Calculated properties

Q: What does DD-RSH-CAM give for substitutional Cd on the Mg site (Cd_Mg) in ordered Mg₀.₂₅Zn₀.₇₅Se (P4̄3m) (ordered phase of the alloy)?
A: The nearest-neighbour Cd–Se distance, charge state 0 is 2.59 Å and the off-center displacement of Cd (charge state 0) is 0.00 Å.